According to r²SCAN+D3(BJ), CCl3F3Si in C2/m (under 6 GPa) has a lowest optical-branch frequency at the BZ center (negative for an imaginary mode) of -30.91 cm-1.

According to DFT (PBEsol), Li2BaSnO4 in I-42m has a lowest optical-branch frequency at the BZ center (negative for an imaginary mode) of 132.8 cm-1, a one-third of the trace of the high-frequency dielectric tensor of 3.804, a long-wavelength index of refraction (isotropic average) of 1.950 and a linear birefringence (e-ray index minus o-ray index) of 0.044.

At the HSE06 hybrid DFT level, CoAgBi6 in R-3 shows a lowest optical-branch frequency at the BZ center (negative for an imaginary mode) of 31.54 cm-1.

According to PET-OMat-S+D3(BJ) (machine-learned potential), C20H12N4S4 in C2/c has a lowest optical-branch frequency at the BZ center (negative for an imaginary mode) of 31.36 cm-1.

At the DFT (PBEsol) level, MgCoAl4O8 in F-43m shows a lowest optical-branch frequency at the BZ center (negative for an imaginary mode) of 207.9 cm-1.

According to rev-vdW-DF2, TlAgSe in P4/nmm has a lowest optical-branch frequency at the BZ center (negative for an imaginary mode) of 31.53 cm-1.

According to PET-OMAD-S (machine-learned potential), Mg2NiSe4 in Imma has a lowest optical-branch frequency at the BZ center (negative for an imaginary mode) of 49.08 cm-1.

At the r²SCAN+D3(BJ) level, C6H15Cl3CuN2O in Pna21 (at 1.5 GPa) shows a lowest optical-branch frequency at the BZ center (negative for an imaginary mode) of 40.44 cm-1.